Simulation summary

[r2SCAN+rVV10] matlockite-type BaHCl: formation energy = -1.92 eV per atom
[r2SCAN+rVV10] Hg₃(AsO₄)₂ [P2₁/c]: density = 7.80 g/cm³, energy above competing phases = -17 meV/atom, cohesive energy = 3.38 eV/atom
[r2SCAN meta-GGA] sodium lutetium oxide NaLuO₂ [R3̄m]: volume = 13.1 Å³ per atom
[r2SCAN meta-GGA] MgRh4Al3 [P4/mmm]: formation energy = -1.06 eV per atom
[Boltzmann equation in PET-MAD, on a structure that the potential relaxed and DFT didn't] CuGa₂SiP₃S [Pmn2₁], temperature: 300: mean lattice thermal conductivity at 300 K by the Boltzmann equation in a learned potential = 12.59 W/(m K), lattice thermal conductivity in its best direction at 300 K by the Boltzmann equation in a learned potential = 13.13 W/(m K), lattice thermal conductivity in its worst direction at 300 K by the Boltzmann equation in a learned potential = 11.99 W/(m K), ratio of the best direction's lattice thermal conductivity to the worst's at 300 K by the Boltzmann equation in a learned potential = 1.09, mean lattice thermal conductivity with one isotope of each element at 300 K by the Boltzmann equation in a learned potential = 12.71 W/(m K), mean width of the phonons, as a share of their frequency, at 300 K by the Boltzmann equation in a learned potential = 1.3 %
[r2SCAN meta-GGA] potassium sodium gold antimonide KNa₂Au₃Sb₂ [R3̄m]: volume = 26.5 Å³ per atom
[r2SCAN meta-GGA] potassium lithium copper silicide K₂LiCuSi₄ [Ama2]: frequency of the strongest Raman line = 399 cm⁻¹, scattering efficiency of the strongest Raman line above 50 cm⁻¹ = 18369.2 10⁻⁹ per cm and steradian, scattering efficiency of all the Raman lines above 50 cm⁻¹, longitudinal ones aside = 52882.9 10⁻⁹ per cm and steradian, share of the strongest Raman line in the area of all above 50 cm⁻¹, longitudinal ones aside = 35 %, highest vibration at Γ, without the longitudinal shift = 494 cm⁻¹
[r2SCAN+rVV10, with polar phonons by Feynman's polaron] KScSeS [P2/m]: mass of the holes' large polaron = 0.713 mₑ